Calculated properties

[rev-vdW-DF2] adatom of Mo on free-standing monolayer MoS2 (2H) under 2% biaxial compression (remark: the same atoms are lower as another defect; not checked against measurements): formation energy when neutral (from bcc Mo) = 5.42 eV, formation energy when neutral (Mo-rich) = 5.42 eV, formation energy when neutral (S-rich) = 8.06 eV
[r2SCAN+rVV10] vacancy of Se beside a vacancy of Se across the layer in free-standing monolayer 2H-WSe2 (remark: not checked against measurements): formation energy when neutral (from solid Se) = 5.27 eV, formation energy when neutral (W-rich) = 3.65 eV, formation energy when neutral (Se-rich) = 5.27 eV
[r2SCAN+rVV10] Cr adatom on free-standing monolayer 2H-WS2 (remark: not checked against measurements): formation energy when neutral (from bcc Cr) = 2.70 eV